CoRuSi2Ge2 in R-3m
functional: PET-OMat-S (machine-learned potential)
shear modulus (Hill average): 37.18 GPa
Young's modulus (Hill average): 102.6 GPa
elastic constant C11: 176.4 GPa
elastic constant C12: 113.5 GPa
elastic constant C13: 127.3 GPa
elastic constant C33: 199.5 GPa

Zr3TaSi8 in C222
functional: PET-OMat-S (machine-learned potential)
shear modulus (Hill average): 96.53 GPa
Young's modulus (Hill average): 232.6 GPa
Poisson's ratio (Hill average): 0.205
longitudinal speed of sound in a polycrystal: 6.683 km/s
transverse speed of sound in a polycrystal: 4.072 km/s
elastic Debye temperature: 529.8 K

CdI2-type ZrSe2
functional: r2SCAN+rVV10
shear modulus (Hill average): 23.49 GPa
Young's modulus (Hill average): 57.30 GPa
elastic constant C11: 117.8 GPa
elastic constant C12: 24.46 GPa
elastic constant C13: 8.88 GPa

Cd7ZnS4Te4 in R3m, No. 160
functional: Stillinger-Weber (force field)
shear modulus (Hill average): 25.19 GPa
Young's modulus (Hill average): 65.20 GPa
elastic constant C11: 84.53 GPa
elastic constant C12: 34.54 GPa
elastic constant C13: 34.74 GPa
elastic constant C33: 98.90 GPa

TaSi4C5 in R3m, No. 160
functional: PET-OMat-S (machine-learned potential)
shear modulus (Hill average): 112.2 GPa
Young's modulus (Hill average): 283.7 GPa
elastic constant C11: 409.4 GPa
elastic constant C12: 103.0 GPa
elastic constant C13: 79.91 GPa
elastic constant C33: 464.7 GPa

ordered Mg0.5Zn0.5Se in P4/mmm, No. 123
functional: PET-OMAD-S (machine-learned potential)
shear modulus (Hill average): 39.26 GPa
Young's modulus (Hill average): 99.22 GPa
elastic constant C11: 122.0 GPa
elastic constant C12: 47.32 GPa
elastic constant C13: 40.34 GPa
elastic constant C33: 129.2 GPa

Cu3Au-type Au3Pd
functional: PET-OMAD-S (machine-learned potential)
shear modulus (Hill average): 33.48 GPa
Young's modulus (Hill average): 94.32 GPa
elastic constant C11: 198.8 GPa
elastic constant C12: 157.9 GPa
elastic constant C44: 46.56 GPa
Poisson's ratio (Hill average): 0.408

FeCdSb2S2 in Pm
functional: SevenNet-l3i5 (machine-learned potential)
shear modulus (Hill average): 18.77 GPa
Young's modulus (Hill average): 52.09 GPa
Poisson's ratio (Hill average): 0.387
longitudinal speed of sound in a polycrystal: 4.037 km/s
transverse speed of sound in a polycrystal: 1.731 km/s
elastic Debye temperature: 211.0 K